DFT results

SiO2/Si(001) (model 2), Si atom (bonded to 4 Si at 2.35 to 2.51 Å; 4.2 Å from the defect's centre; 6.7 Å into the Si from the interface) at interstitial H (charge -1; 9.1 Å into the Si from the interface) in a stack by r2SCAN ΔSCF on HSE06 geometries (remark: atoms' shifts narrowly missed their lab check; one small model of the interface; the frozen core made Si's shifts 12% too large in test molecules) => core-level Si 2p binding-energy shift (relative to the same atom without the defect) -0.71 eV